Computed values

ωB97M-V/C-PCM//B3LYP-D4 gives Si–Sn bond cleavage in SiH3-SnH3 (a cluster model of SiGeSn) by OH⁻ in aqueous solution (3 added explicit waters, c(etchant) = 1 mol/L, along the associative path) (remark: this method missed its lab check; a structure keeps a stray imaginary mode) a ΔG of the product complex vs. separated reactants (25 °C) of -56.7 kJ/mol. PBE0-D3(BJ)/SMD//B3LYP-D4 gives the H3O⁺-promoted hydrolysis of the Si–N bond of the Si3N4 model cluster Si(OH)2F-NHSiH3 in water (3 added explicit waters, c(etchant) = 1 mol/L, along the associative path) (remark: this method missed its lab check) a ΔG of the product complex vs. separated reactants (25 °C) of -33.1 kJ/mol. PBE0-D3(BJ)/SMD//B3LYP-D4 predicts that the reaction in which HF, acting with the H3O⁺ cation, splits the Hf–O bond of Hf(OH)3–OSi(OH)3 (a cluster model of hafnium silicate) in water (pathway with the new ligand coordinating to the metal first, 3 additional explicit waters, preformed etchant complex at 1 mol/L) (remark: this method missed its lab check; includes the metal's uptake of water; the metal may hold too few waters; forms with a further bridge, which can be much lower, were left out) has a ΔG of the product complex vs. separated reactants (25 °C) of -83.1 kJ/mol. LC-ωPBE-D3(BJ)/SMD//B3LYP-D4 gives the aqueous cleavage of the Si-O bond of Si(OSiH3)2F-OSiH3 (a cluster model of SiO2) by two HF (3 further explicit waters, etchant at 1 mol/L, its parts already together, associative path) (remark: this method missed its lab check) a ΔG of the product complex vs. separated reactants (25 °C) of 30.7 kJ/mol. ωB97M-V/C-PCM//B3LYP-D4 gives Si-N bond scission by aqueous H3PO4 in Si(NH2)2(OH)-N(SiH3)2 (a model cluster for Si3N4) (3 added explicit waters, c(etchant) = 1 mol/L, along the associative path) (remark: this method missed its lab check) a ΔG of the product complex vs. separated reactants (25 °C) of -20.1 kJ/mol. PBE0-D3(BJ)/SMD//B3LYP-D4 predicts that Si(SiH3)2(OH)-SiH3 + OH⁻ + N(CH3)4⁺ (aqueous Si–Si cleavage, Si cluster model) (1 M pre-complexed etchant, +3 explicit H2O, associative route) (remark: this method missed its lab check) has a ΔG of the product complex vs. separated reactants (25 °C) of -77.9 kJ/mol. r²SCAN-D4/SMD//B3LYP-D4 gives Si–Ge bond cleavage in SiH(GeH3)F-GeH3 (a cluster model of SiGe) by HF2⁻ in aqueous solution (3 added explicit waters, c(etchant) = 1 mol/L, along the associative path) (remark: this method missed its lab check) a ΔG of the product complex vs. separated reactants (25 °C) of -87.2 kJ/mol. ωB97M-V/SMD//B3LYP-D4 gives the aqueous cleavage of the Ti-O bond of Ti(OH)2F-OTi(OH)3 (a cluster model of TiO2) by HCl (3 further explicit waters, etchant at 1 mol/L, its parts already together, a path on which the metal first binds the new group) (remark: this method missed its lab check; includes the metal's uptake of water; the metal may hold too few waters; forms with a further bridge, which can be much lower, were left out) a ΔG of the product complex vs. separated reactants (25 °C) of 3.3 kJ/mol.